{"compound": "gas-phase reaction RhCp(cod) + NH3 → Rh(NH2)(cod) + CpH", "system": "cod: 1,5-cyclooctadiene", "method": "CCSD(T)//PBE0-D3(BJ)", "remark": "not checked against measurements; the saddle lies below the separated products; the barrier from the reactants' complex may be much higher", "one-step enthalpic barrier at 298 K, measured from the isolated reactants [kJ/mol]": 160.4}
{"compound": "bare Ru(0001) versus methylated amorphous SiO2 (SiOCH model) with 2.8 Si-CH3 per nm² and 1.4 OH per nm²", "system": "initial uptake of bis(ethylcyclopentadienyl)ruthenium after the inhibitor butanal (100 Pa; a layer with a one-molecule gap in each cell wherever it stays), partial pressure of the precursor: 10 Pa", "method": "transition-state theory on rev-vdW-DF2//r2SCAN+rVV10 (no better than guessing on published processes)", "remark": "this method missed its lab check on sticking probabilities; first steps on ideal surfaces, not a film's selectivity; one patch of a glass that a learned potential made; the slab may have a lower form; this approach missed its lab check on selectivity; uptake on Ru(0001) may be too high; uptake on SiOCH may be too high", "orders of magnitude by which uptake on Ru(0001) is faster than on SiOCH at 250 °C": 17.2, "orders of magnitude by which uptake on Ru(0001) is faster than on SiOCH at 350 °C": 13.8}